DFT results

Formula, Space group, System, Theory, Remark, Surface energy [J/m2]
ZnSnO3(010) surface, "Pnc2, No. 30", film thickness 15.6 Å, HSE06, -, 1.2
CrRu2Zn(110) surface, "P4/mmm, No. 123", film thickness 4.1 Å, MACE-MPA-0 (machine-learned potential), -, 2.0
ScPd2Cu(100) surface, "I4/mmm, No. 139", film thickness 4.0 Å, r²SCAN+SOC, -, 1.7
Mg2PdAu6(010) surface, "C2/m, No. 12", film thickness 3.9 Å, HSE06, doubtful: it includes the strain energy of another functional's geometry, 1.1
Zr4NbGa3(101) surface, "I4/mcm, No. 140", film thickness 7.0 Å, PET-OMat-S (machine-learned potential), -, 1.7
Mg2Pd, I4/mcm, "(101) surface, 10.5 Å film", HSE06, doubtful: it includes the strain energy of another functional's geometry, 1.1
SrFeO2Cl(100) surface, "C2/m, No. 12", film thickness 9.5 Å, CHGNet 0.3.0 (machine-learned potential), not the ground state, 0.6
ZrMn2P2(100) surface, "I4/mmm, No. 139", film thickness 5.7 Å, MACE-MPA-0 (machine-learned potential), -, 1.8
Pt5Al(010) surface, "Cmmm, No. 65", film thickness 17.5 Å, PBEsol, -, 2.0
La2IrPd, Fm-3m, "(110) surface, 10.1 Å film", HSE06, doubtful: it includes the strain energy of another functional's geometry, 0.8
Sr2InSn(110) surface, "Fm-3m, No. 225", film thickness 5.6 Å, r2SCAN, -, 0.5
RhCo2Ni2Al5(101) surface, "P4/mmm, No. 123", film thickness 8.4 Å, r2SCAN, doubtful, 2.5
ordered In0.75Ga0.25P0.5Sb0.5(11-20) surface, "R3m, No. 160", film thickness 4.3 Å, r²SCAN+D3(BJ)-ATM, -, 0.5
Ag4Cu3Al, R3m, "(11-20) surface, 7.0 Å film", PBEsol, -, 1.2
Ti2MoNi(110) surface, "P4/mmm, No. 123", film thickness 6.6 Å, LDA, doubtful: it includes the strain energy of another functional's geometry, 2.5
Y2ZrIr3(10-10) surface, "P63/mmc, No. 194", film thickness 9.8 Å, PBEsol, -, 2.0
TiNi4Al5(101) surface, "P4/mmm, No. 123", film thickness 11.2 Å, PBEsol, -, 2.4
Pd4Cu(110) surface, "I4/mmm, No. 139", film thickness 7.7 Å, r²SCAN+D3(BJ), -, 2.2
Ga4AlP5, R3m, "(11-20) surface, 7.7 Å film", r2SCAN, -, 0.9
MgNiP(100) surface, "P4/nmm, No. 129", film thickness 5.6 Å, r2SCAN, -, 1.2
WCr(001) surface, "P4/nmm, No. 129", film thickness 18.0 Å, HSE06, doubtful: it includes the strain energy of another functional's geometry, 4.4
C40 TiSi2, P6222, "(0001) surface, 8.7 Å film", HSE06, doubtful: it includes the strain energy of another functional's geometry, 2.0
RhPt(001) surface, "P4/nmm, No. 129", film thickness 7.7 Å, r2SCAN, -, 1.8
Hf2Si(10-10) surface, "P-62m, No. 189", film thickness 6.3 Å, vdW-DF2, doubtful: it includes the strain energy of another functional's geometry, 2.0
RuCoCuAl(110) surface, "F-43m, No. 216", film thickness 6.1 Å, MACE-MPA-0 (machine-learned potential), doubtful: the cell's symmetry or starting geometry may have kept it from a lower structure, 2.0
VPd3, P63/mmc, "(0001) surface, 4.4 Å film", HSE06, doubtful: it includes the strain energy of another functional's geometry, 1.3
Ag2SeO4(001) surface, "Fddd, No. 70", film thickness 9.4 Å, r²SCAN+D3(BJ), -, 0.5
Pt2CuIn4, R-3m, "(10-11) surface, 3.7 Å film", HSEsol, doubtful: it includes the strain energy of another functional's geometry, 0.9
MoPt3Ni3(0001) surface, "P63/m, No. 176", film thickness 10.7 Å, vdW-DF2, doubtful: it includes the strain energy of another functional's geometry, 1.1
LuPb2(101) surface, "I4/mmm, No. 139", film thickness 10.9 Å, SevenNet-0 (machine-learned potential), -, 0.4
Ag3Sn(0001) surface, "P63/mmc, No. 194", film thickness 7.1 Å, PBEsol, -, 0.8
B2 LaTl(110) surface, -, film thickness 13.9 Å, PBEsol, -, 0.8